Simulation summary

PBEsol+SOC predicts that MoPt2Se6 [C2/m] has a density of states within about 0.2 eV of the Fermi energy of 0.463 states/eV per atom, a maximum local spin moment of 1.387 μ_B and a largest orbital moment magnitude on any atom of 0.048 μ_B.
GGA-PBEsol gives Ti2W5 [Fmmm] ((001) plane strained biaxially by -2.25%) a density of states within about 0.2 eV of the Fermi energy of 0.894 states/eV per atom, a strain energy of 23.59 meV atom⁻¹ and a ⟨σ∥⟩ (tension positive) of -10.94 GPa.
LDA predicts that In5N2Sb3 [Imm2] (-1.6% uniaxial strain along [010]) has a density of states within about 0.2 eV of the Fermi energy of 0.237 states/eV per atom.
LAK gives SnHfS3Te [P3m1] a density of states within about 0.2 eV of the Fermi energy of 0.212 states/eV per atom.